Simulation summary

Formula; Symmetry; Functional; Vibrational free energy at 50 K [meV/atom]; Vibrational free energy at 100 K [meV/atom]; Vibrational free energy at 200 K [meV/atom]; Vibrational free energy at 298 K [meV/atom]; Vibrational free energy at 600 K [meV/atom]; Vibrational free energy at 1000 K [meV/atom]
NiMnP; No. 189; r2SCAN; 42; 41; 28; 6; -103; -307
Sr2NiSe3O9; No. 2; r2SCAN+U; 62; 59; 47; 26; -74; -263
VMn2S6; No. 12; r2SCAN+rVV10; 45; 43; 31; 9; -97; -296
MgCuLaSe3; No. 11; r2SCAN; 25; 20; -2; -36; -184; -440
HfTi7N8; Fm-3m; r2SCAN; 71; 70; 63; 50; -26; -183
Cu8BaP4; No. 87; r2SCAN; 32; 27; 7; -23; -160; -400
Lu2Si2O7; C2/m; r2SCAN; 83; 82; 73; 59; -19; -176
InHg2AgTe4; No. 121; r2SCAN+rVV10; 14; 4; -31; -79; -268; -579